{"compound": "CN* on Ru(10-11)", "method": "rev-vdW-DF2", "net charge of the adsorbed species by Bader analysis [e]": -0.88, "Δφ on adsorption at 0.93 nm² per adsorbate [eV]": 0.19, "highest-frequency harmonic mode of the adsorbate [cm^-1]": 1362}
{"compound": "HBr adsorbate on TiN(111) capped with a saturated NH layer in place of the next N layer", "system": "intact molecule, surface coverage 1.08 nm^-2", "method": "r²SCAN+rVV10", "remark": "an idealized termination; at best metastable, as a reacted form is lower in r2SCAN+rVV10", "net charge of the adsorbed species by Bader partitioning [e]": -0.03, "change in work function on adsorption (ΔΦ) [eV]": 0.57}
{"compound": "acetone adsorbed on Si(100)-(2×1), with one OH and one H on each dimer, and every OH on the same side of the row", "system": "intact molecule, surface coverage 0.85 nm^-2", "method": "r²SCAN+rVV10", "remark": "at best metastable, as a reacted form is lower in r2SCAN+rVV10", "net charge of the adsorbed species by Bader partitioning [e]": 0.05, "adsorption-induced change in vacuum level, ΔE_vac [eV]": -0.73}
{"compound": "Ru(CH3NC(CH3)NCH2) adsorbed on Ru/Si-terminated CsCl-type RuSi(110)", "method": "rev-vdW-DF2", "net charge of the adsorbed species by Bader analysis [e]": -0.82, "Δφ on adsorption at 0.97 nm² per adsorbate [eV]": -1.42, "highest-frequency harmonic mode of the adsorbate [cm^-1]": 3065}
{"compound": "RhO(MeCp) adsorbed on Rh(111)", "method": "rev-vdW-DF2", "net charge of the adsorbed species by Bader analysis [e]": -0.26, "Δφ on adsorption at 1.01 nm² per adsorbate [eV]": -1.24, "highest-frequency harmonic mode of the adsorbate [cm^-1]": 3151}
{"compound": "CCO adsorbed on Ir(111) precovered with 3.9 CO per nm²", "system": "1.03 nm² cell", "method": "rev-vdW-DF2", "net charge of the adsorbed species by Bader analysis [e]": -0.30, "ΔΦ_ads [eV]": -0.06, "highest-frequency harmonic mode of the adsorbate [cm^-1]": 2081}
{"compound": "CH2CHC(C)O* on Mo(321)", "method": "rev-vdW-DF2", "net charge of the adsorbed species by Bader analysis [e]": -1.85, "Δφ on adsorption at 1.11 nm² per adsorbate [eV]": -0.04, "highest-frequency harmonic mode of the adsorbate [cm^-1]": 3069}
{"compound": "Al(CH3CH(CH2)CH3)(N(CH3)2) adsorbed on Al-terminated γ-TiAl(110)", "method": "rev-vdW-DF2", "net charge of the adsorbed species by Bader analysis [e]": -0.50, "Δφ on adsorption at 1.37 nm² per adsorbate [eV]": -0.40, "highest-frequency harmonic mode of the adsorbate [cm^-1]": 2996}
{"compound": "WF6 adsorbed on hydroxylated monoclinic HfO2(-111) with 2.3 × 10¹⁴ terminal and 2.3 × 10¹⁴ bridging OH per cm²", "system": "intact molecule, surface coverage 0.76 nm^-2", "method": "r²SCAN+rVV10", "net charge of the adsorbed species by Bader partitioning [e]": -0.52, "adsorption-induced change in vacuum level, ΔE_vac [eV]": 0.53}
{"compound": "CHCHCHC adsorbed on Ni/Si-terminated NiSi(010) (axes b < a < c)", "method": "rev-vdW-DF2", "remark": "the surface itself rearranges", "net charge of the adsorbed species by Bader analysis [e]": -2.34, "Δφ on adsorption at 1.16 nm² per adsorbate [eV]": -0.44, "highest-frequency harmonic mode of the adsorbate [cm^-1]": 3072}
{"compound": "adsorbed Hf(HBr)(NH2)Br on Hf/N-terminated HfN(100)", "method": "rev-vdW-DF2", "remark": "the program warned about an electronic state", "net charge of the adsorbed species by Bader analysis [e]": -0.37, "Δφ on adsorption at 1.03 nm² per adsorbate [eV]": 0.45, "highest-frequency harmonic mode of the adsorbate [cm^-1]": 3411}
{"compound": "Rh(CH2CCH2)(CO)2/RhSi(011) (MnP-type, Si-terminated, axes b < a < c)", "method": "rev-vdW-DF2", "net charge of the adsorbed species by Bader analysis [e]": -1.54, "Δφ on adsorption at 1.58 nm² per adsorbate [eV]": 0.15, "highest-frequency harmonic mode of the adsorbate [cm^-1]": 3003}
{"compound": "SiMe3(NEt2) adsorbed on β-Si3N4(0001) with 6.0 NH2 and 6.0 NH per nm²", "system": "intact molecule, surface coverage 0.67 nm^-2", "method": "r²SCAN+rVV10", "net charge of the adsorbed species by Bader partitioning [e]": 0.00, "adsorption-induced change in vacuum level, ΔE_vac [eV]": 0.00}
{"compound": "AlMe2Cl adsorbed on dried amorphous SiO2, with strained, exposed Si and 1.4 free OH per nm²", "system": "intact molecule, surface coverage 0.69 nm^-2", "method": "r²SCAN+rVV10", "remark": "one small patch, and a learned potential made the glass; the surface is metastable, as it has a lower form; at best metastable, as a reacted form is lower in r2SCAN+rVV10", "net charge of the adsorbed species by Bader partitioning [e]": 0.10, "adsorption-induced change in vacuum level, ΔE_vac [eV]": -0.28}
{"compound": "CCCCC adsorbed on Si-terminated tetragonal WSi2(112)", "method": "rev-vdW-DF2", "remark": "the surface itself rearranges", "net charge of the adsorbed species by Bader analysis [e]": -5.44, "Δφ on adsorption at 1.24 nm² per adsorbate [eV]": -0.07, "highest-frequency harmonic mode of the adsorbate [cm^-1]": 1259}
{"compound": "SiMe2(NMe2)2 adsorbed on fluorinated wurtzite ZnO(10-10), with 11.9 F per nm²", "system": "intact molecule, surface coverage 0.75 nm^-2", "method": "r²SCAN+rVV10", "remark": "the surface is metastable, as it has a lower form; a bond of the surface opens", "net charge of the adsorbed species by Bader partitioning [e]": 0.24, "adsorption-induced change in vacuum level, ΔE_vac [eV]": -1.72}